Simulation summary

r²SCAN run on HfN (hafnium mononitride) (P6₃/mmc, #194) finished: absorptive part of the interband relative permittivity at 3 eV = 4.9, absorptive part of the interband relative permittivity at 5 eV = 9.7
HSE06 run on Na2 Nb2 S3 Se1 (P3m1, #156) finished: calculated E_g^dir = 1.39 eV, calculated energy gap including spin-orbit interaction = 1.07 eV